First-principles data

According to DFT (r2SCAN), GaIn4As2Sb3 (space group Cm) has a cell parameter a of 7.682 Å, a b lattice parameter of 4.475 Å, a lattice constant c of 18.38 Å, a calculated density of 5.540 g cm⁻³, a nearest-neighbor distance averaged over all atoms of 2.674 Å and an average distance from As to its 4 nearest neighbors of 2.683 Å.
At the HISS level, a (10$\bar{1}$0)-oriented CsVMo$_2$O$_8$ surface (space group P$\bar{3}$m1) (14.7 Å film) shows a calculated band-gap energy of 3.0 eV.
According to DFT (LDA), a two-dimensional crystal of SnZnSSe (space group P3m1) (1 layer) has a directionally averaged hole effective mass (harmonic mean) of 1.879 m_0.
At the hybrid DFT (HSE06) level, Sc$_8$CS$_4$ (space group R$\bar{3}$m) shows a c$_{33}$ of 169.9 GPa, a c$_{44}$ of 57.42 GPa and a Poisson's ratio (Hill) of 0.245.
At the hybrid DFT (HSE06) level, a neutral vacancy on the vanadium sublattice in LaVO$_3$ (space group R$\bar{3}$c) (30-atom cell) (remark: not the ground state) shows a net μ$_{spin}$ per cell of 7 μ_B and a max. atomic spin moment m$_s$ of 1.558 μ_B.
At the optB88-vdW level, a (10$\bar{1}$0)-oriented CrRh$_5$ surface (space group P$\bar{6}$2m) (4.0 Å film) shows a DOS near E$_F$ (about ±0.2 eV) of 1.672 states/eV per atom, a near-E$_F$ spin polarization of 16.90 % and a max. atomic spin moment m$_s$ of 2.136 μ_B.
According to hybrid DFT (HSE06), BaCaIrZn6 (space group P3m1) has an average volume per atom of 21 A^3/atom.
At the hybrid DFT (HSE06) level, Cs$_2$RbScF$_6$ (space group Fm$\bar{3}$m) shows a calculated band-gap energy of 8.7 eV.
At the MACE-MPA-0 (machine-learned potential) level, AgGe$_2$As$_3$ (space group Cc) (remark: without LO-TO splitting) shows an ω$_{max}$(Γ) of 238 cm-1.
According to rVV10, a sheet of CoSb2O3Br2 (space group P-1) (1 layer) (remark: not the ground state; doubtful) has an electron effective mass of 3.25 m_0.
According to hybrid DFT (HSE06), the (001) surface of HfB12 (space group Fm-3m) (7.3 Å film) has a DOS near E$_F$ (about ±0.2 eV) of 0.169 states/eV per atom.
According to r²SCAN+SOC, a (010)-oriented ordered Hf$_{0.5}$Zr$_{1.5}$N surface (space group Amm2) (3.8 Å film) has a work function of 3.5 eV.